According to r2SCAN, the Cu2Ga2TeSe3(11-1) surface (space group C2) (top layer CuGaTeSe, then GaSe2, from the bulk band edges) has a CBM depth below vacuum of 4.46 eV.
At the HSE06 level, the (001) surface of In4AsP3 (space group Amm2) (ending in half a plane of In over 2 P, from the bulk band edges) shows a CBM depth below vacuum of 3.93 eV.